HCOOH adsorbed on Mo(111)
functional: optB88-vdW//rev-vdW-DF2
remark: the same calculation in rev-vdW-DF2 missed its lab check on binding energies
Gibbs adsorption energy within the harmonic approximation at 200 °C and 10 Pa: -0.52 eV
Gibbs adsorption energy within the harmonic approximation at 300 °C and 10 Pa: -0.27 eV
Gibbs adsorption energy within the harmonic approximation at 400 °C and 10 Pa: -0.01 eV

C2H6/Rh(111)
functional: rev-vdW-DF2
remark: this method missed its lab check on binding energies
Gibbs adsorption energy within the harmonic approximation at 200 °C and 10 Pa: 0.66 eV
Gibbs adsorption energy within the harmonic approximation at 300 °C and 10 Pa: 0.85 eV
Gibbs adsorption energy within the harmonic approximation at 400 °C and 10 Pa: 1.04 eV